First-principles data

monoclinic FeInCrF6 (C2) by r²SCAN+U (remark: has imaginary modes; without LO-TO splitting) => top zone-centre optical mode 512 1/cm
tetragonal Sr2FeO3Cl (P4/nmm), at T = 300 K by r²SCAN+U => force from third-order IFCs as % of that from second-order IFCs at classical thermal displacements 16, four-phonon share of heat-carrying phonon scattering in per cent 12, percentage contribution of tunneling to thermal conductivity 8